First-principles data

formula  symmetry  system  functional  result
PtNi$_{3}$Ge$_{2}$Si$_{2}$  No. 38  substitutional antimony impurity at the germanium site ($\mathrm{Sb_{Ge}}$) (6-fold site), with 25% antimony  DFT (PBE)  density of states N(E) averaged over approximately E$_{F}$ ± 0.4 eV 0.386 states/eV per atom
ordered Mg$_{0.5}$Hg$_{0.5}$Se  No. 160  substitutional tellurium impurity at the selenium site ($\mathrm{Te_{Se}}$) (next to 1 Hg and 3 Mg), sublattice concentration 1/14  HSE06@PBE  computed largest energy gap near the Fermi level 1.164 eV; computed energy gap between occupied and unoccupied states 1.164 eV
SbTe$_{2}$  No. 164  -  DFT (PBEsol)  density of states N(E) averaged over approximately E$_{F}$ ± 0.4 eV 0.552 states/eV per atom
rock-salt scandium(III) nitride(0 0 1)  No. 225  thickness t = 9.0 Å  DFT (PBE)  E$_{vac}$ − E$_{VBM}$ 3.52 eV